crystal; symmetry; case; theory; result
Zr4CuLiSb6; I-42m, no. 121; -1% [110] uniaxial strain; GGA-PBEsol; "lattice constant a 5.519 Å; lattice constant c 17.11 Å; density 7.432 g/cm³; mean distance to the nearest neighbour 2.857 Å; shortest distance from Li to its first shell of neighbours 2.760 Å; longest distance from Li to its first shell of neighbours 3.056 Å"
AlNiY2O6; R-3, no. 148; (0001) in-plane biaxial strain of +2%; SevenNet-0 (machine-learned potential); volume 11.1 Å³ per atom
GaYScN3; P3m1, no. 156; lattice fixed to that of ScInGaN3; SCAN; calculated smallest direct gap 2.138 eV
TaO2Cl; P4/mmm, no. 123; -; GGA-PBE; "density 5.461 g/cm³; mean distance to the nearest neighbour 2.082 Å; lattice constant a 3.886 Å; lattice constant c 5.001 Å; mean distance from the Cl site to its 2 nearest neighbours 2.500 Å"